Simulation summary

With spin-polarised G₀W₀@HSE06, we obtain for KCrS2 (space group R-3m) an onset of empty d states above E_C in HSE06-based G0W0 of 0.00 eV.